Simulation summary

hexagonal intermetallic ScZrZn4Ga2 (P-6m2)
functional: GGA-PBEsol
K_0: 97 GPa